DFT results

DD-RSH-CAM predicts that W substituting for Sn (W_Sn) in rutile SnO2 (remark: further charges may be stable) has a ZPL for capture of a valence-band hole (initial charge state +1) of 2.48 eV, a dFC (hole capture, initial charge state +1) of 0.93 eV, an average vibrational quantum for hole capture by a center of charge +1 of 81 meV, a Huang–Rhys factor S (lower bound, hole capture, q = +1) of 11.4, a classical hole capture barrier from the configuration coordinate diagram (initial charge +1) of 0.64 eV and a PL band maximum ħω_max for radiative capture of a VBM hole in charge state +1 of 1.55 eV.

r2SCAN+rVV10 predicts that the (001) surface plane of tetragonal Ba5Bi3O (I4/mcm, tetragonal) (outermost layer 0.5 Ba (out of 2 Ba), subsurface BaBi2) has an electron work function of 1.92 eV.

r2SCAN with HSE06 band edges gives interstitial H in LaAs2 (Cc) (in the growth that favours it most) a charge-state +1 formation energy (EF at the VB maximum) of 0.69 eV and a charge-state -1 formation energy (EF at the VB maximum) of 2.41 eV.

r2SCAN+rVV10 predicts that the (111) surface plane of rocksalt YTe (Fm-3m, cubic) (outermost layer Te, subsurface Y) has an electron work function of 4.92 eV.